First-principles data

When the (001) facet of baddeleyite (ZrO₂) (thickness t = 7.8 Å) is calculated with PBE0@PBE, the ionization energy is 8.8 eV.
When ordered Al₀.₂₅Ga₀.₇₅N [P4̄3m] is calculated with GW (G0W0 from PBE), the computed band gap is 3.7 eV. As measured, Al0.25Ga0.75N (alloy) has an optical gap of 4.2 eV (film, nanostructure, 10 K, approximate absorption edge, waveguide layer in GaN quantum dot heterostructure, photoluminescence excitation).
When GeSi2O6 [C222] is calculated with r²SCAN, the volume is 14 Å³/atom.
When B3 BeSe is calculated with PBEsol, the lattice constant a is 5.129 Å, the density is 4.331 g/cm³, the mean distance to the nearest neighbour is 2.221 Å and the mean distance from Se to its 4 nearest neighbours is 2.221 Å. Measurements on it find a = 5.139 Å (sphalerite, 298 K) and a density of 4.315 g/cm³ (sphalerite).
When MoNi [P4/mmm] is calculated with SevenNet-l3i5 (machine-learned potential), the volume is 13 Å³/atom.
When fcc Au(111) surface (thickness t = 7.1 Å) is calculated with WC (remark: doubtful), the density of states within about 0.2 eV of the Fermi level is 0.314 states/eV per atom.
We ran SCAN on the neutral Nb_Ru defect in Heusler AlRu₂Nb (32-atom supercell) and found that its density of states within about 0.4 eV of the Fermi level is 0.317 states/eV per atom.
When the neutral V_O defect in Cr₂MgO₄ [I4₁/amd] (28-atom supercell) is calculated with r²SCAN, the net spin moment of the cell is 0.000 μB and the largest spin moment on one atom is 3.034 μB.
When the As_Te defect in ordered Zn₀.₅Hg₀.₅S₀.₅Te₀.₅ [R3m] (25% As doping) is calculated with PBE, the computed gap between filled and empty levels is 0.000 eV.
We ran PBEsol on Ni₂Pt₂MoTi(010) surface [Cm] (thickness t = 4.1 Å) and found that its surface energy is 2.6 J/m2.
When PdAg₃Co₄ [R3̄m] is calculated with PBEsol, the energy of formation is 0.4 eV/atom.
We ran r²SCAN on tetragonal rutile VO₂ and found that its computed band gap is 0.0 eV. In experiments on VO2 (P21/c), the band gap is 0.6 eV (298 K).
When InCu₂ScO₄ [C2/m] is calculated with HSE06, the computed band gap is 2.6 eV.
We ran PBEsol on P substituting for S (site 2 of 4) in Zn5S4Te [Cm] (1 in 12) (remark: doubtful) and found that its net spin moment of the cell is 0.219 μB and its largest spin moment on one atom is 0.040 μB.
We ran PBEsol on the neutral V_Hf defect (site 2 of 2) in ordered Hf₀.₅Zr₀.₂₅Ti₀.₂₅N [P2/m] (32-atom supercell) and found that its mean outward shift of the defect site's first shell of neighbours is 0.103 Å and its largest shift of a host atom is 0.125 Å.
When NiPtGe₂(110) surface [Pmc2₁] (thickness t = 12.4 Å) is calculated with PBE, the computed band gap is 0.0 eV.
We ran PET-MAD-S 1.6+D3(BJ) (machine-learned potential) on Ga₂Al₆P₇N [Cm] and found that its volume is 19 Å³/atom.
We ran PBEsol on ordered Na₀.₅Li₀.₅AlO₂(010) surface [C2/m] (thickness t = 7.1 Å) and found that its ionization energy is 5.3 eV.
We ran PBE on AlTlPAs(010) surface [Pm] (thickness t = 6.2 Å) and found that its ionization energy is 5.1 eV.
When the neutral Cd_Te defect in ordered Cd₀.₅Zn₀.₅Se₀.₅Te₀.₅ [P3m1] (36-atom supercell) is calculated with PBE (remark: doubtful: the moment doesn't fit the electron count, so bands are partly filled on this k-mesh), the net spin moment of the cell is 0.996 μB and the largest spin moment on one atom is 0.086 μB.
When a 2D form of ordered Sn₀.₇₅Ge₀.₂₅Se₂ [P2/m] (2 monolayers) is calculated with HSE06@PBE, the ionization energy is 6.3 eV.
We ran LDA on YScLaSbO₆ [R3] (remark: doubtful) and found that its mean electron mass is 1.97 m_e.
When BiPt₂Y₂Sb(112̄0) surface [R3m] (thickness t = 4.7 Å) is calculated with PBE, the mean distance to the nearest neighbour is 2.716 Å, the distance between the film's outermost nuclei is 2.827 Å and the shortest distance between two atoms is 2.643 Å.
We ran SevenNet-l3i5 (machine-learned potential) on the F_O defect (next to 4 Li and 2 Ti) in TiLiO₂ [P4/mmm] (site fraction 1/16) and found that its substitution energy is 0.0 eV.